HSE06 at r2SCAN's lattice predicts that the complex formed by a W dopant on an In site and a N dopant on an O site in bixbyite indium(III) oxide (Ia3̄, cubic) (defect charge +2, C1 point symmetry) has a bond length N-W (at the defect) of 1.783 Å.